DFT results

rev-vdW-DF2 run on tetragonal lithium metaborate finished: E_form = -2.52 eV per atom; vs lab value: LiBO2 (monoclinic, P21/c): formation enthalpy -1019.2 kJ/mol, or -2.6408 eV/atom (298 K)
rev-vdW-DF2 run on NbTe3 (P2_1/m) finished: E_form = -0.31 eV per atom
r²SCAN run on ReMn3Sb2 (P-4m2) finished: E_form = -0.05 eV per atom
r²SCAN run on Ba2IrGa (P-3m1) finished: E_form = -0.48 eV per atom
r²SCAN run on ScTiN2 (I4_1/amd) finished: E_form = -2.04 eV per atom
r2SCAN+rVV10 run on CoIrCl6 (C2/c) finished: E_form = -0.86 eV per atom
PBE run on BaPt (Fm-3m) finished: E_form = -0.65 eV per atom
r²SCAN run on Gd3CNBr (P3m1) finished: E_form = -1.28 eV per atom
r²SCAN run on HfCu4In (F-43m) finished: E_form = -0.14 eV per atom
r²SCAN run on Li2YSiN3 (C2/m) finished: E_form = -1.20 eV per atom
r²SCAN run on Ca3Mg2Bi2Te2 (R-3m) finished: E_form = -1.24 eV per atom
r²SCAN run on Mg3PN (Pnma) finished: E_form = -0.89 eV per atom
r2SCAN+U+rVV10 run on HgFe12O13Cl12 (P-1) finished: E_form = -1.37 eV per atom
r²SCAN run on PaPt3Ge (P4mm) finished: E_form = -0.87 eV per atom
r²SCAN run on NiGe2Te2Se2 (R-3m) finished: E_form = -0.20 eV per atom
r²SCAN run on MgCu4In (F-43m) finished: E_form = -0.13 eV per atom
r²SCAN run on YNiTl (P-62m) finished: E_form = -0.37 eV per atom
r²SCAN run on Li2Ca2O3 (Immm) finished: E_form = -2.38 eV per atom
r²SCAN run on CuBSeS (Pna2_1) finished: E_form = -0.30 eV per atom
r2SCAN+rVV10 run on Cu4TiS4 (P-43m) finished: E_form = -0.71 eV per atom
r²SCAN run on CePtGa2 (Cmcm) finished: E_form = -0.94 eV per atom
r2SCAN+rVV10 run on Cs2Pd7Sb2 (P321) finished: E_form = -0.32 eV per atom
PBE run on BaPtCd (Pnma) finished: E_form = -0.64 eV per atom
r2SCAN+rVV10 run on ScPdAs (P4/nmm) finished: E_form = -1.18 eV per atom